Calculated properties

- Ba2TcS4 (barium technetium sulfide) (I4/mmm): HSE06 calculated band gap 0.00 eV
- TiHfSe2Te2 (P3m1), at 1.5 GPa: r²SCAN+rVV10 lattice constant a 3.737 Å, lattice constant c 12.62 Å, density 6.960 g/cm³, mean distance to the nearest neighbour 2.670 Å
- Ta3WSe6 (tantalum tungsten selenide) (R3): PET-OMAD-S (machine-learned potential) (remark: without LO-TO splitting) highest zone-center phonon 283 cm-1
- Ti4CdSb (titanium cadmium antimonide) (P-6m2): r²SCAN density 6.550 g/cm³, mean distance to the nearest neighbour 2.725 Å, lattice constant a 4.714 Å, lattice constant c 5.607 Å, mean distance from the Cd site to its 11 nearest neighbours 2.931 Å
- Ti3V3Ge5 (C2/m): GGA-PBE formation energy -0.55 eV/atom
- Cs-Rb-Bi compound CsRbBi3 (Fmmm): LDA density of states within about 0.2 eV of the Fermi level 0.259 states/eV per atom
- GaB5P6 (P3m1): r²SCAN lattice constant a 3.281 Å, lattice constant c 16.58 Å, density 3.328 g/cm³, mean distance to the nearest neighbour 2.001 Å, shortest distance from B to its first shell of neighbours 1.962 Å, longest distance from B to its first shell of neighbours 2.003 Å
- AlGa3Sn4O14 (P1): GGA-PBEsol electron effective mass 0.28 m_e